First-principles data

Compound	System	Theory	Remark	Result
unsupported 6-cation-layer (010) slab cleaved from ferroelectric o-HfO2 (Pca21)	P ∥ c, 4 H2O(ads) per face, 26 Å² cell	r2SCAN+rVV10	not checked against measurements	CN_eff (cation layer 1 from the surface, two-face average) 6.8; CN_eff (cation layer 2 from the surface, two-face average) 6.9; CN_eff (cation layer 3 from the surface, two-face average) 6.8
free-standing (100) slab of tetragonal (P42/nmc) ZrO2 with 8 cation layers	planes indexed using lattice constants 3.6, 3.6, 5.2 Å, after adsorption of 5 H2O on each face of the 37 Å² cell	r2SCAN+rVV10	not checked against measurements	CN_eff (cation layer 1 from the surface, two-face average) 6.2; CN_eff (cation layer 2 from the surface, two-face average) 6.9; CN_eff (cation layer 3 from the surface, two-face average) 6.7; CN_eff (cation layer 4 from the surface, two-face average) 6.7
unsupported 3-cation-layer (111) slab cleaved from ferroelectric o-Hf0.5Zr0.5O2 (Pca21)	c-axis polarization, plane-by-plane Hf/Zr alternation, 1×2 surface supercell, 1 extra O²⁻ on the positive surface and as many missing from the negative surface per 91 Å²	r2SCAN+rVV10	not checked against measurements	effective coordination number in cation layer 1, counted from the positively polarized surface 5.5; effective coordination number in cation layer 2, counted from the positively polarized surface 6.5; effective coordination number in cation layer 3, counted from the positively polarized surface 5.6